{"compound": "coincidence interface of Ru(0001) with TiN(001)", "system": "coincidence-site match of 16:11 surface cells, θ = 4.3°, TiN strain 3.1%, -0.2%", "method": "DFT-r2SCAN", "remark": "an idealized interface", "nearest-neighbour Ru–N distance across the interface [Å]": 2.16, "nearest-neighbour Ru–Ti distance across the interface [Å]": 2.44}